At the r2SCAN+rVV10 level, Bi₃Sr in Pm3̄m shows a nearest-neighbour bond length d(Sr–Bi) of 3.55 Å.

At the r2SCAN with spin–orbit coupling level, Ag₂Se₂SnTe in Cmc2₁ (remark: The undoped crystal's own electrons and holes change the coefficient by 10 μV/K or more up to 10¹⁸ per cm³ at 300 K, up to 10¹⁹ at 600 K and up to 10²⁰ at 900 K, and the second set's often at heavier doping and lower temperature too. Those values, of which some even have their sign reversed, hang on the gap, and on giving electrons and holes the same relaxation time. r2SCAN usually makes a gap too narrow. HSE06 gives these bands a gap of 0.63 eV) shows an intrinsic Seebeck coefficient at 300 K of -261 μV/K, an intrinsic Seebeck coefficient at 600 K of -145 μV/K and an intrinsic Seebeck coefficient at 900 K of -109 μV/K.

According to r2SCAN+rVV10, BiNSr₄Te in I4mm has a root mean square atomic displacement (Sr, ∥ c, 298 K) of 0.112 Å, a root-mean-square displacement of strontium perpendicular to the c axis at 298 K of 0.110 Å, a root mean square atomic displacement (Bi, ∥ c, 298 K) of 0.094 Å, a root-mean-square displacement of bismuth perpendicular to the c axis at 298 K of 0.104 Å, a root mean square atomic displacement (N, ∥ c, 298 K) of 0.124 Å and a root-mean-square displacement of nitrogen perpendicular to the c axis at 298 K of 0.087 Å.

According to r²SCAN, orthorhombic OsB2 in Pmmn has a root-mean-square displacement of Os along one axis at 0 K of 0.025 Å and a root-mean-square displacement of B along one axis at 0 K of 0.052 Å.